Computed values

Calculations on Zr on Lu's site in Ba3Lu4O9 (space group R3) (site 3a at 0 0 0.3) with r2SCAN with HSE06 band edges (remark: further charges may be stable) yield a unpaired electrons (charge +1) of 0.00 and a unpaired electrons (charge 0) of 1. With r2SCAN+rVV10 with HSE06 band edges, we obtain for Va<sub>Se</sub> in monoclinic BaAsSe<sub>3</sub> (space group P2<sub>1</sub>/c, No. 14) (site multiplicity 4, Wyckoff letter e, coordinates 0.36 0.5 0.27) (remark: further charges may be stable) a unpaired electrons (charge +1) of 1 and a unpaired electrons (charge 0) of 0.00. With r2SCAN+rVV10 with HSE06 band edges, we obtain for Mg<sub>W</sub> in tungstenite (WS<sub>2</sub>) (space group P6<sub>3</sub>/mmc, No. 194) (remark: further charges may be stable) a unpaired electrons (charge 0) of 2. With r2SCAN with HSE06 band edges, we obtain for Li<sub>Sr</sub> in monoclinic SrLaMgTaO<sub>6</sub> (space group Pc, No. 7) a unpaired electrons (charge +2) of 1, a unpaired electrons (charge +1) of 0.00, a unpaired electrons (charge 0) of 1 and a unpaired electrons (charge -1) of 0.00. Calculations on Va<sub>In</sub> in rhombohedral In<sub>6</sub>WO<sub>12</sub> (space group R-3, No. 148) with r2SCAN with HSE06 band edges yield a unpaired electrons (charge +3) of 0.00, a unpaired electrons (charge +2) of 1, a unpaired electrons (charge +1) of 2, a unpaired electrons (charge 0) of 1, a unpaired electrons (charge -1) of 0.00 and a unpaired electrons (charge -3) of 0.00. Calculations on interstitial Nb in wolframite-type ScNbO4 (space group P2/c) with r2SCAN with HSE06 band edges yield a unpaired electrons (charge +5) of 0.00, a unpaired electrons (charge +3) of 0.00, a unpaired electrons (charge +2) of 1, a unpaired electrons (charge +1) of 0.00, a unpaired electrons (charge 0) of 1 and a unpaired electrons (charge -1) of 0.00. Calculations on La<sub>In</sub> in cubic In<sub>2</sub>O<sub>3</sub> (crystallographic site 24d, x/a = 0.28, y/b = 0, z/c = 0.25) with r2SCAN with HSE06 band edges yield a unpaired electrons (charge +1) of 1 and a unpaired electrons (charge 0) of 0.00. Calculations on N on S's site in BaAgSF (space group P4/nmm) with r2SCAN with HSE06 band edges yield a unpaired electrons (charge +1) of 2, a unpaired electrons (charge 0) of 1 and a unpaired electrons (charge -1) of 0.00.